- Al₃Os₂ in I4/mmm, #139, 0.2 at% Os above stoichiometry: RPBE + transition-state theory with r²SCAN vibrations (remark: the same calculation in r2SCAN missed its lab check on diffusion in compounds; uses lower magnetic states in which it wasn't relaxed; a lower path may exist) Arrhenius activation energy of the basal-plane mass-transport diffusion coefficient of Os (not the tracer coefficient) at 300 °C 2.44 eV, log10 of the mass-transport (not tracer) diffusion coefficient of Os in cm²/s at 100 °C in the basal plane -37.0, log10 of the mass-transport (not tracer) diffusion coefficient of Os in cm²/s at 300 °C in the basal plane -25.5, log10 of the mass-transport (not tracer) diffusion coefficient of Os in cm²/s at 400 °C in the basal plane -22.3